{"compound": "AlPd6La2", "space_group": "R-3m", "method": "r²SCAN", "interband ε2 (0.5 eV)": 24, "interband ε2 (0.75 eV)": 20, "interband ε2 (1 eV)": 18, "interband ε2 (1.25 eV)": 19, "interband ε2 (1.5 eV)": 15, "interband ε2 (2 eV)": 16}
{"compound": "Ga2Ir2SrB", "space_group": "P4/mmm", "method": "r²SCAN", "resistivity times mean free path along worst axis [×10⁻¹⁶ Ω m²]": 20.3}